Simulation summary

a (001)-oriented orthorhombic ClO$_{4}$Tl surface (space group No. 62) (film thickness 11.2 Å) was studied in r2SCAN+rVV10, where its calculated minimum direct energy gap equals 5.470 eV.
The (010) surface of wolframite-type GaTaO4 (space group P2/c) (11.2 Å film) was studied in DFT-HSE06, where its calculated minimum direct energy gap equals 4.880 eV.
Within DFT-HSE06, a (101)-oriented AlCa$_{4}$Sn$_{3}$ surface (space group No. 140) (film thickness 10.6 Å) is found to have a calculated minimum direct energy gap of 0.558 eV.
Cd3Hg2STe4 (space group R3m) was studied in EV93, where its calculated minimum direct energy gap equals 0.339 eV.
ordered Hf$_{0.5}$Zr$_{0.5}$SSe (space group No. 11) was studied in r2SCAN+D3(BJ), where its calculated minimum direct energy gap equals 0.986 eV.
a (110)-oriented NbRbS$_{3}$ surface (space group No. 36) (film thickness 12.2 Å) was studied in AM05, where its calculated minimum direct energy gap equals 0.284 eV.
Within DFT-HSE06, a (100)-oriented O$_{3}$TiTl$_{2}$ surface (space group No. 62) (film thickness 12.6 Å) (remark: doubtful: the cells may differ in a second way, such as a distortion that only some of them made, so their differences needn't come from the stated change) is found to have a calculated minimum direct energy gap of 3.344 eV.
a (11$\bar{2}$0)-oriented BGa$_{3}$N$_{3}$P surface (space group No. 156) (film thickness 7.9 Å) was studied in DFT-HSE06, where its calculated minimum direct energy gap equals 1.887 eV.
A freestanding sheet of AsCaClZn (space group No. 166) (layer count 2) was studied in rVV10, where its calculated minimum direct energy gap equals 0.694 eV.
A film, in (001) orientation, of CaSn$_{2}$Te$_{3}$ (parent-cubic {110} orientation, with a thickness of about 13 Å) was studied in DFT-HSE06, where its calculated minimum direct energy gap equals 0.720 eV.
A sheet of InAlCl6 (space group C2) (2 layers) was studied in HISS, where its calculated minimum direct energy gap equals 6.145 eV.
a (010)-oriented Bi$_{2}$O$_{2}$S$_{3}$Sr$_{2}$ surface (space group No. 12) (film thickness 5.9 Å) was studied in DFT-HSE06, where its calculated minimum direct energy gap equals 0.504 eV.
A freestanding sheet of ordered GeS$_{0.5}$Te$_{0.5}$ (space group No. 26) (layer count 2) was studied in HISS, where its calculated minimum direct energy gap equals 1.408 eV.
Within HISS, a sheet of Sb2S2Te (space group R3m) (1 layer) is found to have a calculated minimum direct energy gap of 1.627 eV.
a (100)-oriented ordered In$_{0.4}$Ga$_{0.6}$As$_{0.8}$Sb$_{0.2}$ surface (space group No. 119) (film thickness 4.2 Å) was studied in DFT-PBEsol, where its calculated minimum direct energy gap equals 0.592 eV.
BaMgS2 (space group Pmmn) was studied in r2SCAN+D4+SOC, where its calculated minimum direct energy gap equals 2.682 eV.